[PBEsol] AgSrP in P63/mmc, hexagonal: net magnetization = 0.00 μB per atom
[r²SCAN] Ag3Cs3F13 in P1, triclinic: theoretical direct band gap = 1.18 eV
[r²SCAN] Li3Ni2Nb3O12 in R3: theoretical energy band gap = 0.87 eV
[HSE06] PdICl in Pc, monoclinic: theoretical energy band gap = 1.16 eV